Q: What does LAK on r²SCAN geometries give for a Ga atom (bonded to 4 O; 2.44 Å from the defect) at interstitial H (charge -1; as a hydroxyl; nearest metals Ga at 2.4 Å, Zn at 2.5 Å, Ga at 2.5 Å, Zn at 2.7 Å and Zn at 2.8 Å) in a-InGaZnO4 obtained at a quenching rate of 3 K ps⁻¹ (remark: such values missed their lab check; a learned potential made the glass; it may ionize in a larger cell; metals trap two of the electrons, and in HSE06 such forms are almost never as stable as charge +1; includes a lasting rearrangement of the glass)?
A: The ⁷¹Ga quadrupolar coupling constant C_Q is -21.8 MHz.